Computed values

When hexagonal AuNi3In2 [P-6m2] is calculated with DFT-PBEsol, the density is 11.07 g/cm^3, the avg. NN distance rNN is 2.542 Å, the length of lattice vector a is 4.404 Å, the cell parameter along the c axis is 5.382 Å and the average distance from the Ni site to its first coordination shell is 2.818 Å.